Computed values

3R-InAgO<sub>2</sub>, Fe substitutional on In (Fe<sub>In</sub>), with 25% iron by PBEsol0 → calculated largest energy gap near the Fermi level 2.461 eV, calculated highest occupied to lowest unoccupied eigenvalue gap 2.461 eV, total spin magnetic moment of the cell 5 μ_B, maximum local spin moment 4.237 μ_B; vs experiment: undoped InAgO2 (R-3m): band gap = 2.0 eV
monoclinic BiSc<sub>2</sub>SbTe<sub>6</sub> (space group Pm) by r2SCAN+D3(BJ) → calculated E<sub>gap</sub> 0.81 eV
anti-ThCr2Si2-type BiLa<sub>2</sub>O<sub>2</sub>, B substitutional on O (B<sub>O</sub>), 1 in every 10 substituted by DFT-r2SCAN → mean density of states in a window of roughly ±0.4 eV centred on E<sub>F</sub> 0.211 states/eV per atom
tetragonal Pt<sub>3</sub>Mo (space group P4/mmm), Re substitutional on Mo (Re<sub>Mo</sub>), 1 in every 9 substituted by vdW-DF-C09 (remark: doubtful: it includes the strain energy of another functional's geometry) → substitution energy E<sub>sub</sub> 0.44 eV